Calculated properties

the aqueous cleavage of the Si-H bond of SiH(SiH3)F-H (a cluster model of silicon) by OH⁻, 3 further explicit waters, etchant at 1 mol/L, associative path | ωB97M-V/SMD//B3LYP-D4 (remark: this method missed its lab check; in ωB97M-V/SMD it lies below a neighboring minimum, so is no barrier from that side) | free energy of the third activated complex (H transfer) relative to the sum of the individual reactant free energies at 25 °C 14.4 kJ mol⁻¹
(0001) surface of β-Si$_{3}$N$_{4}$ bearing 6.0 NH$_{2}$ and 6.0 NH per square nanometer, band of the scissor of NH2 bonded to Si (3 modes per cell) at the reacting site before the step N-H* + Ru(EtCp)(dmpd) → N-Ru(EtCp)* + Hdmpd (dmpd = 2,4-dimethylpentadienyl), 1.5 nm² cell | r2SCAN+rVV10 (remark: not checked against measurements) | I$_{IR}$ per cell (E ⊥ surface) 93 km/mol